Calculated properties

When In$_6$GaAlAs$_8$ (space group Pm) is calculated with PET-OMAD-S (machine-learned potential), the atomic volume is 27 Å³/atom. When TaNb$_2$N$_3$ (space group Amm2) (+2% strain applied along the [100] axis) is calculated with MACE-MPA-0 (machine-learned potential), the elastic strain energy is 5.922 meV/atom and the σ$_{uniaxial}$ (tensile > 0) is 8.924 GPa. When ordered NiSi$_{0.25}$Ge$_{0.75}$ (space group Pm) (ε$_{biax}$ = -1% in the (001) plane) is calculated with PBE, the longest Ge–X distance (X = first-shell neighbor) is 2.818 angstrom and the lattice strain Δd/d$_0$ of the (001) planes is 1.081 %. When CoAg$_3$Cu$_2$ (space group P4mm) (at 3 gigapascals) is calculated with PBE, the average DOS within approximately ±0.2 eV of the Fermi level is 0.723 states/eV per atom, the spin polarization near the Fermi level is -58.12 % and the largest atomic spin magnetic moment is 1.626 Bohr magnetons. We ran PBEsol on a sheet of Ga4Se3S and found that its ionization energy is 6.0 eV. When LiCuZr$_4$Sb$_6$ (space group I$\bar{4}$2m) (-3% strain applied along the [110] axis) is calculated with vdW-DF-cx, the average DOS within approximately ±0.4 eV of the Fermi level is 0.556 states/eV per atom and the σ$_{uniaxial}$ (tensile > 0) is -2.344 GPa. We ran PBEsol on MnCoNi6 (space group P4/mmm) (-2% uniaxial strain along [110]) and found that its average DOS within approximately ±0.2 eV of the Fermi level is 1.170 states/eV per atom, its spin polarization near the Fermi level is -59.93 %, its largest atomic spin magnetic moment is 3.189 Bohr magnetons, its elastic strain energy is 4.119 meV/atom and its σ$_{uniaxial}$ (tensile > 0) is -6.372 GPa. When ordered CdSe$_{0.25}$Te$_{0.75}$ (space group R3m) (ε$_{biax}$ = +3% in the (10$\bar{1}$0) plane) is calculated with PET-OMat-S (machine-learned potential), the atomic volume is 36 Å³/atom. When ScInAl$_2$N$_4$ (space group I$\bar{4}$) (ε$_{biax}$ = +1% in the (001) plane) is calculated with PBE, the lattice parameter a is 4.773 angstrom, the c-axis length is 9.021 angstrom, the crystallographic density D$_x$ is 4.359 g/cm3, the ⟨d$_{NN}$⟩ is 1.977 angstrom, the shortest In nearest-neighbour distance is 2.192 angstrom and the longest In–X distance (X = first-shell neighbor) is 2.192 angstrom. When ordered Mg$_{0.5}$Cd$_{0.5}$S (space group P3m1) is calculated with LDA, the Voigt–Reuss–Hill shear modulus is 17.70 GPa, the modulus of elasticity (Hill average) is 48.64 GPa, the elastic modulus C$_{11}$ is 90.20 GPa, the elastic modulus C$_{12}$ is 55.98 GPa and the elastic modulus C$_{13}$ is 48.10 GPa. When tetragonal BaTiO3 (space group P4mm) is calculated with rSCAN, the enthalpy of formation is -3.4 eV per atom. When BaTiO3 (P4mm) is measured, the formation enthalpy is -1659.8 kJ/mol, or -3.4405 eV/atom (298 K). When SbBN2 (space group P3m1) (at 4 GPa) is calculated with PBEsol, the lattice parameter a is 2.858 angstrom, the c-axis length is 5.776 angstrom, the crystallographic density D$_x$ is 6.526 g/cm3, the ⟨d$_{NN}$⟩ is 1.722 angstrom and the average of the 4 shortest interatomic distances from the Sb site is 2.220 angstrom. We ran r2SCAN on Ac2ZnGe (space group Fm-3m) and found that its crystallographic density D$_x$ is 8.301 g/cm3, its ⟨d$_{NN}$⟩ is 3.376 angstrom, its lattice parameter a is 7.796 angstrom and its average of the 8 shortest interatomic distances from the Ge site is 3.376 angstrom. When TiMo$_7$ (space group P2/m) (shear strain of +1.8% between the [100] and [010] directions) is calculated with LDA (VWN), the average DOS within approximately ±0.2 eV of the Fermi level is 0.554 states/eV per atom. When InZnBiS4 (space group I-4) (at 0.5 GPa) is calculated with r2SCAN, the atomic volume is 26 Å³/atom. When LaAsP$_2$ (space group C2/m) is calculated with r2SCAN, the atomic volume is 22 Å³/atom.